DFT results

formula	symmetry	theory	result
(100)-oriented tetragonal Ga$_{2}$MgSe$_{4}$ surface	No. 111	HSE06, with the vacuum from r2SCAN+rVV10	HSE06 ionization potential of the most stable surface 7.50 eV; electron affinity χ calculated with HSE06 5.12 eV
NV⁻ in strained 3C-SiC (back-site Sn, ε = (−0.5, −0.5, −0.5)%)	-	VASP (PBE)	D value 1565 MHz; transverse anisotropy parameter E 39.7 MHz
(017)-oriented orthorhombic Cu$_{4}$Tm$_{3}$Si$_{4}$ surface	No. 71	r²SCAN	adsorption energy of the undissociated NH$_{3}$ molecule with the r²SCAN meta-GGA -1.15 eV
ZrNiSb	Pnma	r²SCAN	mean atomic volume 17.8 A^3/atom